Q: What does r2SCAN give for diffusion of the pair of substitutional Nb and a vacancy on Ni sites along the Σ3 (112)[1-10] symmetric tilt grain boundary in CsCl-type NiAl (remark: not checked against measurements; a path might leave an antisite behind; may depend on the cell's width; a lower path may exist)?
A: The activation energy for migration along [1$\bar{1}$0] is 2.83 eV, the lowest-direction migration energy relative to bulk is 0.08 eV and the migration barrier in the easiest direction minus the bulk's, plus the segregation energy is -0.79 eV.

Q: What does LAK on r²SCAN geometries give for an O atom (bonded to 3 In and 1 Zn; to 4 In and 1 Zn without the defect; 3.33 Å from the defect) at an O vacancy holding two H (charge +2; as one H on metal and a hydroxyl; the missing O was bonded to 2 In and 2 Zn; nearest metals In at 1.9 Å, Zn at 2.1 Å, Zn at 2.2 Å, In at 2.6 Å and Zn at 3.7 Å) in a-InGaZnO (In:Ga:Zn = 5:1:3) (remark: such values missed their lab check; a learned potential made the glass)?
A: The ¹⁷O quadrupolar coupling constant C_Q is 2.84 MHz.

Q: What does one-shot HSE06 on r²SCAN+rVV10 orbitals and geometries give for a free-standing (001) slab of polar orthorhombic (Pca21) ZrO$_2$ with 6 cation layers (polar axis c, 1×2 cell, with 2 × (OH⁻ added on the positive face and H⁺ added on the negative face), doped with 1 N for O and 1 F for O per 53 Å² cell, dopants in the outermost cation layer at the polarization's negative face) (remark: not checked against measurements)?
A: The solution energy of N taking up HF and NH$_3$ and giving off H$_2$O is 0.044 eV per N.

Q: What does HSE06-D3(BJ)//r²SCAN+rVV10 give for the reaction H(g) + CH3* → CH2* + H2(g) (abstraction by a radical) at a surface C atom on otherwise H-covered diamond(110) (a neighbouring C bears H, 1.07 nm² cell) (remark: not checked against measurements)?
A: The binding energy before reaction (negative if bound) is -0.04 eV, the energy of the separated products relative to the separated reactants is -0.40 eV, the energy of the adsorbed products relative to the separated reactants, before desorption is -0.47 eV and the E$_{des}$ of the gaseous product is 0.07 eV.

Task: estimate the HSE06+D3(BJ)//r²SCAN+rVV10 result for a 2-atom Re cluster on the bare InP(110) surface (most stable isomer identified, with any surface reaction) (remark: the same calculation in r2SCAN+rVV10 missed its lab check; may include a change of the surface itself; an atom lies within the surface; it reacts with the surface, and a lower structure may well be missing).
Answer: binding energy per atom relative to isolated adatoms (positive = bound) 1.18 eV and cohesive energy per atom of the adsorbed cluster, including its bonding to the surface, vs. free atoms (positive = bound) 5.10 eV

Q: What does DD-r²SCAN give for the complex formed by a C atom occupying an O lattice site and an O vacancy in alpha-Al$_2$O$_3$ [R$\bar{3}$c, rhombohedral] (spin-polarized, total moment 0 μB at charge state +2 and 1 μB at charge state +1, not the lowest-energy structure but a metastable one at charge state +1) (remark: it has rearranged away from the named sites; a lower electronic state was found; such values missed their lab check)?
A: The 0 K emission peak width (FWHM) for capture of a VBM hole by the +1 charge state is 0.68 eV.

Task: estimate the one-shot HSE06 on r²SCAN+rVV10 orbitals and geometries result for a free-standing (001) slab of polar orthorhombic (Pca21) HfO$_2$ with 6 cation layers (polar axis [001], (1×2) surface cell of 52 Å² with 3 × (F⁻ adsorbed on the P+ surface, F substituted for O on the P− surface)) (remark: not checked against measurements; it may have no barrier to the lower form; only metastable; the k-mesh can miss a band edge).
Answer: electron affinity E$_{vac}$ − E$_C$ on the side with negative bound polarization charge 2.66 eV

Task: estimate the HISS + transition-state theory with r²SCAN prefactors result for amorphous indium gallium zinc oxide (In:Ga:Zn = 2:1:1 in atomic ratio) with interstitial oxygen (site-averaged value) (remark: a learned potential made the glass; not checked against measurements; it may sooner change its charge at most sites; a lower hop is often missed).
Answer: decimal logarithm of the per-second rate at which the extra oxide ion moves on over the lowest barrier, charge -2, at 100 °C 0.1 and decimal logarithm of the per-second rate at which the extra oxide ion moves on over the lowest barrier, charge -2, at 250 °C 3.9

Q: What does r2SCAN give for the complex formed by a Ga atom occupying a Mg lattice site and an O vacancy in MgO (lowest-energy configuration for each charge state) (remark: not checked against measurements)?
A: The E(0/+) - E$_{VBM}$ is 4.69 eV, the dε(+1/0)/dP, referenced to the VBM is 34 meV/GPa and the pressure coefficient of the depth of the (+1/0) charge transition level below the conduction band edge is 27 meV/GPa.

Task: estimate the ωB97M-V/SMD//B3LYP-D4 result for aqueous-phase Si–H bond scission by H2O with H$_3$PO$_4$ assistance in the Si model cluster Si(SiH$_3$)$_2$F-H (3 additional explicit water molecules, 1 M etchant, associative mechanism) (remark: this method missed its lab check; in ωB97M-V/SMD it lies below a neighboring minimum, so is no barrier from that side).
Answer: relative Gibbs energy of TS2 (hydrogen transfer, 25 °C, separated reactants as zero) 58.5 kJ/mol

Task: estimate the r²SCAN+rVV10 result for tetragonal (P42/nmc) HfO2 with Y on 3.12% of the cation sites and F on 1.56% of the anion sites (stress-free, one quasi-random Hf31YO63F cell) (remark: not checked against measurements).
Answer: average ion-clamped dielectric constant ε$_∞$ 4.71

Q: What does transition-state theory with Eckart tunneling on r²SCAN-D4//ωB97X-D3(BJ) give for the gas-phase abstraction Pt(MeCp)(CH3)3 + Br → Pt(cyclo[C(CH2)CHCHCHCH])(CH3)3 + HBr (remark: not checked against measurements)?
A: The log10 of the high-pressure-limit rate constant (cm³ molecule⁻¹ s⁻¹) at 100 °C is -9.6, the log10 of the high-pressure-limit rate constant (cm³ molecule⁻¹ s⁻¹) at 200 °C is -9.7, the log10 of the high-pressure-limit rate constant (cm³ molecule⁻¹ s⁻¹) at 300 °C is -10.0 and the log10 of the high-pressure-limit rate constant (cm³ molecule⁻¹ s⁻¹) at 400 °C is -10.2.